[transition-state theory on rev-vdW-DF2//r2SCAN+rVV10] clean (110) facet of Mo, reaction InMe3 → InCH3* + CH3* + CH3* (in which further bonds part too; InMe3 = trimethylindium), 1.12 nm² cell, gas at 10 Pa (remark: this method missed its lab check on sticking probabilities; an upper limit; no saddle was found): log10 of the probability of reaction per gas-surface collision at 250 °C = 0.0
[transition-state theory with Eckart tunneling on ωB97M-V//ωB97X-D3(BJ)] the gas-phase silylation PtCl2(CO)2 + SiH4 → Pt(SiH3)Cl(CO)2 + HCl (remark: not checked against measurements): log₁₀ reaction probability per collision (100 °C, high-pressure limit) = -18.8, log₁₀ reaction probability per collision (200 °C, high-pressure limit) = -15.7, log₁₀ reaction probability per collision (300 °C, high-pressure limit) = -13.6, log₁₀ reaction probability per collision (400 °C, high-pressure limit) = -12.1
[transition-state theory with Eckart tunneling on ωB97M-V//ωB97X-D3(BJ)] gas-phase abstraction Ni(dmap)2 + OH → Ni(CH3N(CH3)CH2CH(CH2)O)(dmap) + H2O, dmap: 1-dimethylamino-2-propoxide (remark: not checked against measurements; overstated, as the saddle lies below the reactants): log₁₀ reaction probability per collision (100 °C, high-pressure limit) = -2.0, log₁₀ reaction probability per collision (200 °C, high-pressure limit) = -2.5, log₁₀ reaction probability per collision (300 °C, high-pressure limit) = -2.8, log₁₀ reaction probability per collision (400 °C, high-pressure limit) = -3.0
[transition-state theory with Eckart tunneling on ωB97M-V//ωB97X-D3(BJ)] the gas-phase reaction RuO4 + Si(OH)(CH3)(OSiH3)2 → RuO3(OSi(CH3)(OSiH3)2)(OH), second reactant: a molecular model of a silanol beside a methyl; surface modeled: a low-k organosilicate (remark: not checked against measurements): log₁₀ reaction probability per collision (100 °C, high-pressure limit) = -22.0, log₁₀ reaction probability per collision (200 °C, high-pressure limit) = -18.6, log₁₀ reaction probability per collision (300 °C, high-pressure limit) = -16.4, log₁₀ reaction probability per collision (400 °C, high-pressure limit) = -14.9
[transition-state theory on optB88-vdW//r2SCAN+rVV10] clean TiN(100) surface, reaction Mo(C6H6)2 → C12H11Mo* + H* (by C-H scission, on the surface's metal atoms) at a full inhibitor layer of butanethiol (bound by BuSH → C4H9S* + ½ H2; 5.6 per nm²), less one molecule per cell,, 1.78 nm² cell, gas at 10 Pa (remark: not checked against measurements; a structure isn't fully relaxed; no saddle was found; the inhibitors move aside, over an unknown barrier; the products lie above the transition state; the reference layer relaxed to a lower form; with estimated vibrations): log10 of the probability of reaction per gas-surface collision at 250 °C = -31.7
[transition-state theory with Eckart tunneling on ωB97M-V//ωB97X-D3(BJ)] gas-phase reaction SiCl3(CH2CH2CH3) + Si(OH)(NH2)3 → Si(NH2)3(OSiCl2(CH2CH2CH3)) + HCl, second reactant: a molecular model of a silanol on nitride; surface modeled: silicon nitride (remark: not checked against measurements; part of the path wasn't followed, so the barrier may be higher): log₁₀ reaction probability per collision (100 °C, high-pressure limit) = -12.0, log₁₀ reaction probability per collision (200 °C, high-pressure limit) = -11.0, log₁₀ reaction probability per collision (300 °C, high-pressure limit) = -10.3, log₁₀ reaction probability per collision (400 °C, high-pressure limit) = -9.8
[transition-state theory with Eckart tunneling on ωB97M-V//ωB97X-D3(BJ)] gas-phase abstraction Ru(chd)(CO)3 + OH → Ru(cyclo[CH2CHCHCHCHCH])(CO)3 + H2O, chd: 1,3-cyclohexadiene (remark: not checked against measurements; overstated, as the saddle lies below the reactants): log₁₀ reaction probability per collision (100 °C, high-pressure limit) = -2.9, log₁₀ reaction probability per collision (200 °C, high-pressure limit) = -3.1, log₁₀ reaction probability per collision (300 °C, high-pressure limit) = -3.1, log₁₀ reaction probability per collision (400 °C, high-pressure limit) = -3.2
[transition-state theory with Eckart tunneling on ωB97M-V//ωB97X-D3(BJ)] vapor-phase ligand metathesis of Rh(CH2CHCH2)3 with SiH(CH3)3 giving RhH(CH2CHCH2)2 and Si(CH2CHCH2)(CH3)3 (remark: not checked against measurements): log₁₀ reaction probability per collision (100 °C, high-pressure limit) = -23.8, log₁₀ reaction probability per collision (200 °C, high-pressure limit) = -20.1, log₁₀ reaction probability per collision (300 °C, high-pressure limit) = -17.7, log₁₀ reaction probability per collision (400 °C, high-pressure limit) = -16.0